With r2SCAN+rVV10, we obtain for triclinic LiBiCl4 (lithium bismuth chloride) in No. 2 an εs of 23.3. With r2SCAN+rVV10, we obtain for MgSb2O6 in P42/mnm an εs of 9.9. With r2SCAN+rVV10, we obtain for triclinic Tl4ZrS4 (thallium zirconium sulfide) in No. 2 an εs of 27.2. Calculations on triclinic NbSe2Cl2 in No. 2 with r2SCAN+rVV10 yield an εs of 7.0. Calculations on orthorhombic SrBiO2I in No. 63 with HSE06 hybrid DFT yield an εs of 13.5. Calculations on orthorhombic GeSi2C3 in No. 36 with r2SCAN meta-GGA yield an εs of 10.2. Calculations on rhombohedral Na2TiMoO6 (sodium titanium molybdenum oxide) in No. 146 with HSE06 hybrid DFT yield an εs of 17.0. Calculations on Cs2Te3 in Cmc21 with r2SCAN meta-GGA yield an εs of 9.4. With r2SCAN meta-GGA, we obtain for orthorhombic K2LiNbO4 (potassium lithium niobium oxide) in No. 38 an εs of 17.1. With r2SCAN+rVV10, we obtain for monoclinic magnesium oxalate in No. 14 an εs of 5.9. Calculations on tetragonal Cs2K8U5O20 (cesium potassium uranium oxide) in No. 139 with r2SCAN+rVV10 yield an εs of 11.8. Calculations on monoclinic Rb2Zn2TeS4 in No. 12 with r2SCAN+rVV10 yield an εs of 15.8. Calculations on orthorhombic rubidium tungstate in No. 70 with r2SCAN meta-GGA yield an εs of 5.2. Calculations on monoclinic Ca2ScAsO6 in No. 12 with r2SCAN meta-GGA yield an εs of 21.9. With r2SCAN meta-GGA, we obtain for orthorhombic sodium hydroxide in No. 44 an εs of 10.2. With r2SCAN meta-GGA, we obtain for alpha-lead orthovanadate in No. 5 an εs of 31.5. When Pb3V2O8 (P21/c) is measured, the static permittivity is 30 (ceramic, 298 K, approximate value).